DFT results

We ran r²SCAN+rVV10 on glassy Hf-Lu-O (cation ratio Hf:Lu = 50:50) (remark: a learned potential made the glass) and found that its electronic dielectric constant is 4.07 and its static dielectric constant is 16.7.
We ran r²SCAN+rVV10 on glassy Hf30.5Ba11.3O29.7N28.5 (remark: a learned potential made the glass) and found that its electronic dielectric constant is 5.14 and its static dielectric constant is 21.6.